Simulation summary

A (001) slab of tetragonal scheelite bismuth vanadium tetraoxide in #88 (top layer 2 O, then BiV) was studied in r²SCAN, where its surface energy equals 0.49 J/m².